Simulation summary

At the r2SCAN level, an O atom (bonded to 1 In and 2 Ga at 1.84 to 2.18 Å) in a-InGaZnO4 (low density, 5.53 g/cc) (undefected host, quenched structure no. 8) (remark: such values missed their lab check; a learned potential made the glass) shows a quadrupole coupling C_Q of ¹⁷O of 6.13 MHz and a field-gradient asymmetry η of 0.05.